DFT results

formula & symmetry & system & method & remark & result \\
\hline
Zn3Ga2 & P-3m1, #164 & - & RPA@r2SCAN & doubtful: it includes the strain energy of another functional's geometry & formation enthalpy 0.1 eV atom⁻¹ \\
Sr3Ca3GeO8 & C2/m & - & DFT-PBEsol & - & cell volume per atom 15 Å^3/atom \\
CdMg3Se3Te & R3m & - & hybrid DFT (HSE06) & - & theoretical density 3.981 g/cm^3; average nearest-neighbor distance ⟨d_NN⟩ 2.626 Å; cell parameter a 8.663 Å; c lattice constant 10.59 Å; avg. NN distance at the Mg site (4 neighbors) 2.635 Å \\
TiNbAl & P6_3/mmc, #194 & +2.4% [11-20]/[1-100] shear strain & DFT-PBEsol & - & softest optical mode frequency at q = 0 (negative if unstable) 116.1 cm-1 \\